Simulation summary

Task: estimate the HSE06-D3(BJ)//r²SCAN+rVV10 with a ωB97M-V cluster correction result for the reaction Zn-O-H* + AlMe3 → Zn-O-AlMe2* + CH4 (next cycle's ligand exchange; following O-H* + ZnMe2 → O-ZnMe* + CH4 and then O-ZnMe* + H2O → O-Zn(OH)* + CH4; the grafted Zn is bonded to one O and one OH of the surface) on hydroxylated α-cristobalite SiO$_{2}$(101) (single silanols, 4.9 OH/nm²) (1.63 nm² supercell) (remark: not checked against measurements; includes a rearrangement after desorption).
Answer: desorption energy of the gaseous product -0.09 eV

Q: What does HSE06-D3(BJ)//r²SCAN+rVV10 with a CCSD(T) cluster correction give for the etch step (*N)2Si(OH)2 + H2O(g) + H2O(g) → (*N)Si(OH)3 + *NH + H2O(g) (H2O breaking the Si-N back bond, with a second H2O as the proton's relay; once the site has reacted with 1 H2O) on β-Si$_{3}$N$_{4}$(10$\bar{1}$0) surface with 4.5 NH$_{2}$ groups and 4.5 NH groups per nm² (1.32 nm² surface cell) (remark: not checked against measurements; a better way to the gas may need less)?
A: The desorption energy of the gaseous product is 0.45 eV.

Q: What does r²SCAN+rVV10 give for the reaction O-H* + Hf(NMe2)4 → O-Hf(NMe2)3* + HNMe2 (first ligand exchange) on hydroxylated wurtzite ZnO (10$\bar{1}$0) with terminal OH, bridging OH and H$_{2}$O densities of 3.0, 3.0 and 3.0 nm⁻² respectively (1.34 nm² surface cell) (remark: not checked against measurements; includes a rearrangement after desorption)?
A: The desorption energy of the gaseous product is 0.09 eV.

Q: What does rev-vdW-DF2//r²SCAN+rVV10 give for the reaction N-Ta(NtBu)(NEt2)2* + H → N-Ta(NtBu)(NEt2)(NEtCHMe)* + H2 (hydrogen abstraction by a radical; following N-H* + Ta(NtBu)(NEt2)3 → N-Ta(NtBu)(NEt2)2* + HNEt2; the grafted Ta is bonded to one N of the surface) on θ-phase TaN(0001) with one monolayer of NH occupying the lattice sites of the next N layer (0.89 nm² surface cell) (remark: not checked against measurements; its electronic state is in doubt)?
A: The desorption energy of the gaseous product is 0.04 eV.

Q: What does HSE06-D3(BJ)//r²SCAN+rVV10 with a ωB97M-V cluster correction give for the reaction Si-H* + VOCl3 → Si-VOCl2* + HCl (ligand exchange on a hydrogen-ended surface) on H-terminated Si(100)-(2×1) with one H per dimer atom (1.18 nm² surface cell) (remark: not checked against measurements; includes a rearrangement after desorption)?
A: The desorption energy of the gaseous product is -0.31 eV.

Task: estimate the RPBE//r²SCAN+rVV10 result for the etch step *Ru + *O → RuO(g) (the Ru is an adatom, and takes O from the terrace) on Ru(10$\bar{1}$0) with a terrace O density of 1.1 per nm² (0.92 nm² surface cell) (remark: not checked against measurements; a structure isn't fully relaxed; its electronic state is in doubt; r2SCAN+rVV10's magnetism here may be an artefact; the open-shell product is less sure).
Answer: desorption energy of the gaseous product 5.22 eV

Task: estimate the HSE06-D3(BJ)//r²SCAN+rVV10 with a ωB97M-V cluster correction result for the reaction SnH2* → Sn* + H2(g) (elimination from an adsorbed fragment; the group's H leaves with one of its own H atoms) bridging neighbouring atoms of two dimers in one row (Ge and Ge) on Ge(001)-(2×1):H surface, apart from the reacting sites (2.56 nm² surface cell) (remark: not checked against measurements; includes a rearrangement after desorption).
Answer: desorption energy of the gaseous product -0.25 eV

Task: estimate the rev-vdW-DF2//r²SCAN+rVV10 result for the reaction CH3* + H* → CH4(g) (recombinative desorption) at facing atoms of two dimer rows (Si-CH3 and Ge-H) on otherwise clean Si(001)-2×1 (2.36 nm² cell) (remark: not checked against measurements; a bare dimer is flat rather than buckled in some state; a structure isn't fully relaxed; includes a rearrangement after desorption).
Answer: desorption energy of the gaseous product -0.70 eV

Task: estimate the r²SCAN+rVV10 result for the etch step *Ga + *OH + HF(g) → *Ga-F + H2O(g) (HF turning OH into H2O; once the site has reacted with 1 HF) on clean β-Ga$_{2}$O$_{3}$(010) surface (1.37 nm² surface cell) (remark: not checked against measurements; includes a rearrangement after desorption; the surface is metastable, as it has a lower form).
Answer: desorption energy of the gaseous product 1.76 eV

Q: What does rev-vdW-DF2//r²SCAN+rVV10 give for the reaction O-H* + SnMe(NMe2)3 → O-SnMe(NMe2)2* + HNMe2 (first ligand exchange) on hydroxylated α-Al$_{2}$O$_{3}$(0001) (15.3 bridging OH nm⁻²) (1.37 nm² supercell) (remark: not checked against measurements; includes a rearrangement after desorption; other bonds change too)?
A: The desorption energy of the gaseous product is -0.88 eV.